- YTaO4 [P21]: DFT-PBEsol mean bond length at the Y site for 7-fold coordination 2.294 Å